First-principles data

formula  space group  case  method  remark  result
(2×1)-reconstructed Si₀.₅Ge₀.₅(100) surface with each dimer atom terminated by one chlorine atom  -  etch step (*Ge)(*Si)GeCl2 + Cl2(g) → (*Ge)GeCl3 + *SiCl (Cl2 breaking the Ge-Si back bond; once the site has reacted with 1 Cl2), at the Ge that starts bonded to Cl at 2.18, Cl at 2.27, Si at 2.44 and Ge at 2.52 Å, whose 2.44 Å bond breaks, 1.22 nm² cell  r2SCAN+rVV10  includes the strain of a crowded layer; its k-points omit Γ, so the gap may be too wide; one random arrangement of the alloy  calculated HOMO–LUMO gap of the thin slab before the step, including surface states 1.43 eV; calculated thin-slab band gap including surface states after the reaction step and removal of any gaseous product 1.54 eV
reaction MoOCl4(g) + 5/2 Si2H6(g) → MoSi2(s) + 2 SiCl2(g) + SiO(g) + 15/2 H2(g)  -  -  rev-vdW-DF2  this method missed its lab check, putting depositions too far uphill  reaction energy without zero-point or thermal corrections -0.38 eV; free energy of reaction, ΔGr, at 200 °C and a partial pressure of 1 bar for each gas -4.67 eV; free energy of reaction, ΔGr, at 300 °C and a partial pressure of 1 bar for each gas -5.47 eV; free energy of reaction, ΔGr, at 400 °C and a partial pressure of 1 bar for each gas -6.28 eV
a free-standing (100) film of 6 cation layers cut from antipolar orthorhombic (Pbca) ZrO2  -  indexed on a 10.1 × 5.3 × 5.1 Å cell, with 1 NH3 taken up on each face per 27 Å² cell  r2SCAN+rVV10  not checked against measurements; sensitive to the arrangement of H; the k-mesh can miss a band edge  electron affinity E_vac − EC (bulk EC, avg. of both faces) 1.42 eV
dissociation of adsorbed cyclo[C(CHCH)CHCHCHCHCH] into cyclo[C(CHC)CHCHCHCHCH]* and H* on Ru(101̄5)  -  -  r2SCAN+rVV10//rev-vdW-DF2  the same calculation in rev-vdW-DF2 missed its lab check  forward activation barrier from the adsorbed reactant 0.42 eV
the aqueous equilibrium [SiO(C6H4O2)(OH)2]²⁻ + C6H6O2 ⇌ [Si(C6H4O2)2(OH)2]²⁻ + H2O  -  ligand, in any protonation state: catecholate  ωB97M-V/SMD//B3LYP-D4 with no outer waters  not checked against measurements, and ωB97M-V/SMD's mean absolute error on binding constants is 8.1 log units  logarithmic equilibrium constant log K at 25 °C 11.5; standard Gibbs free energy of reaction at 25 °C -65.4 kJ/mol
gaseous P(vinyl)  -  name: vinylphosphorus  r2SCAN-D4//ωB97X-D3(BJ)  -  triplet energy relative to the singlet (without ZPE) 0.18 eV
SiH₄ on the Ni/Si-terminated (111) facet of NiSi after preadsorption of 1.9 Cp rings per nm²  -  A = 1.54 nm²  RPBE//rev-vdW-DF2  the same calculation in rev-vdW-DF2 missed its lab check on clean surfaces; the clean surface's cell may differ in width  adsorption energy difference from the bare surface (positive if weaker) -0.08 eV
low-density a-InGaZnO₄ (ρ = 5.24 g/cm³)  -  O atom (bonded to 1 In and 2 Ga; 2.73 Å from the defect) at interstitial H (charge -1; as a hydroxyl; nearest metals In at 2.6 Å, Zn at 2.6 Å, Ga at 3.0 Å, Ga at 3.0 Å and Ga at 3.1 Å)  HSE06 on r2SCAN geometries  such values missed their lab check; a learned potential made the glass; metals trap two of the electrons, and in HSE06 such forms are almost never as stable as charge +1  ¹⁷O C_Q 4.87 MHz
a rearranged form of hydroxylated hexagonal La2O3(0001), with OH, after replacing 0.8 OH per nm² by F  -  1.20 nm² cell  RPBE//r2SCAN+rVV10  -  change in vacuum level on surface modification, aligned to the potential in the slab interior 0.04 eV
dipolar dissociation (DD) channel e⁻ + AlH(NH₂)₂ → H⁻ + [Al(NH₂)₂]⁺ + e⁻ (gas phase)  -  -  r2SCAN-D4//ωB97X-D3(BJ)  not checked against measurements  thermodynamic threshold energy at 0 K 9.63 eV
gas-phase reaction Rh(acnac)3 + H2 → RhH(acnac)2 + Hacnac  -  acnac: 4-methylamino-3-penten-2-onato  PBE0-D3(BJ)  not checked against measurements; oxidative addition wasn't searched  one-step barrier height in enthalpy at 298 K with respect to the free reactants 177.3 kJ/mol; ΔS^‡ of the elementary step at 298 K and 1 bar, vs. separated reactants -99 J/(mol K)
H/Si(110)  -  band of the Ge-H stretch of GeH bonded to three Si (one mode per cell) at the reacting site before the step H* + H* → H2(g) (at two bonded surface atoms (Si-H and Ge-H)), simulation cell of 1.3 nm²  PBEsol  -  d_avg of the bonds involved in the stretching mode 1.548 Å
the gas-phase abstraction Ru(C6H6)(chd) + Cl → Ru(cyclo[CH2CHCHCHCHCH])(C6H6) + HCl  -  chd: 1,3-cyclohexadiene  PW6B95-D3(BJ)//ωB97X-D3(BJ)  the same calculation in ωB97M-V missed its lab check on activation energies; the saddle lies below the separated products  doublet TS enthalpy relative to isolated reactants (T = 298 K) -95.5 kJ/mol
amorphous In-Zn mixed oxide with a molar In-to-Zn ratio of 1:1  -  hydroxyl's O at an O vacancy holding two H (charge +2)  HSE06 ΔSCF on r2SCAN geometries  a learned potential made the glass; without the cell's charged background, about 0.2 eV higher per unit of positive charge; some sites aren't minima in HSE06  mean O 1s core-level binding-energy shift over 4 sites (relative to the O mean in the defect-free film) 1.52 eV; O 1s core-level binding energy shift relative to the O average in the defect-free film (minimum over 4 sites) 1.35 eV; O 1s BE shift vs. the defect-free film's O mean (highest of 4 sites) 1.92 eV
the gas-phase reaction GaMe2(OEt) → GaMe2 + OEt  -  -  ωB97M-V//PBE0-D3(BJ)  not checked against measurements  bond dissociation enthalpy at 298 K 392.1 kJ/mol; ΔG_rxn at 298 K and 1 bar 338 kJ/mol; ΔG_rxn at 500 K and 1 bar 300 kJ/mol; ΔG_rxn at 700 K and 1 bar 262 kJ/mol
wurtzite AlN  P63mc  Be on Al's site next to a vacancy of Al, net spin 1 μB at charge +1 and 0 μB at charge 0, in a metastable form at charge 0  HSE06  the same atoms are lower as another defect  ε(+/0) − Ev 1.55 eV; Ec − ε(+/0) 4.05 eV
zinc-blende GaP  F4̄3m  O on the P site, most favourable atomic arrangement for each defect charge  HSE06  a charge isn't stable at this strain; not checked against measurements  formation energy shift for q = 0 under -2% in-plane biaxial strain on (001), energetically preferred orientation -200 meV; formation energy shift for q = 0 under +2% in-plane biaxial strain on (001), energetically preferred orientation 128 meV
adsorbed SiH₂Cl₂ on Si-terminated TaSi₂(101̄2)  -  -  rev-vdW-DF2  this method missed its lab check on binding energies; some starts fell apart, so it may be short-lived  adsorption free energy in the harmonic approximation at 200 °C and 10 Pa 0.37 eV; adsorption free energy in the harmonic approximation at 300 °C and 10 Pa 0.63 eV; adsorption free energy in the harmonic approximation at 400 °C and 10 Pa 0.88 eV
ZrO₂ in the polar orthorhombic Pca2_1 structure with Y replacing 12.5% and Ce replacing 6.25% of the cations, charge-balanced by vacancies on 3.12% of the O sites  -  zero stress, single Zr₂₆Y₄Ce₂O₆₂ SQS, homogeneous polarization switching via the tetragonal phase  r2SCAN+rVV10  not checked against measurements; the polar phase is strongly distorted; includes an atom's hop to another site; the path passes a structure below both polar states  barrier height for polarization switching 7.8 meV per formula unit
atomic O on the Si-terminated tetragonal WSi2(112) surface  -  oxygen in the energetically favored site, area density 1.2 nm⁻²  BEEF-vdW on rescaled rev-vdW-DF2 geometries  the same calculation in rev-vdW-DF2 missed its lab check on pure metals  adsorption energy of O relative to H₂O(g) − H₂(g) (negative = exothermic) -0.95 eV
fluorinated (1̄11) surface of monoclinic HfO₂ with 18.3 fluorine atoms per square nanometer  -  one impact of a neutral 25 eV H atom, incident along the normal, aimed at a point 0.1 Å from the highest Hf atom, on a line that passes 0.54 Å from F 1.8 Å above the top and 0.10 Å from Hf at the top, slab at 0 K, depths below the host's highest atom, negative above it  r2SCAN molecular dynamics  one trajectory, not a mean  E_kin of the projectile at 5.9 fs 20.64 eV; E_kin of the projectile at 6.9 fs 21.38 eV; E_kin of the projectile at 7.9 fs 12.43 eV; E_kin of the projectile at 9 fs 20.77 eV; E_kin of the projectile at 11.9 fs 22.60 eV; E_kin of the projectile at 13.9 fs 22.58 eV
Al on Ti's site in a stack of amorphous Ta2O5 between TiN(001) electrodes with 5.2 more O per nm²  -  in the electrode's outer plane at interface 1, at a site bonded to 5 N + 1 O, 8.6×10¹³ per cm²  r2SCAN  one site in one model; not checked against measurements  formation energy at the electrode's Fermi level, against fcc Al and hcp Ti 1.71 eV
C₂H₆ on the bare platinum (111) surface  -  non-dissociative adsorption, θ = 0.94 nm⁻²  vdW-DF2  the same calculation in r2SCAN+rVV10 missed its lab check  adsorption energy E_ads (negative = exothermic) -0.25 eV
hydroxylated wurtzite ZnO(0001) (5.6 bridging OH/nm²)  -  butanethiol adsorbed, supercell area of 1.08 nm²  r2SCAN+rVV10  not checked against measurements; includes a rearrangement of the surface; the polar slab has an unscreened field  adsorption energy for molecular (undissociated) adsorption, negative if favorable -0.95 eV